bare NiAl(110), surface Ni atom (bonded to 6 Al and 4 Ni, and to C of the adsorbate; level with the adsorbate-free surface's top heavy atom) beside reacted CO2 (split into O (on Al and Ni) and CO (on Ni)), coverage 1.08 per nm²
functional: r2SCAN+rVV10
remark: other products may be lower
smallest bonded Ni–Al distance: 2.41 Å
Ni-Al bond length (max): 2.65 Å
minimum Ni–Ni bond length: 2.73 Å
largest bond length d(Ni–Ni): 3.04 Å
Ni(surface)-C(adsorbate) bond distance: 1.76 Å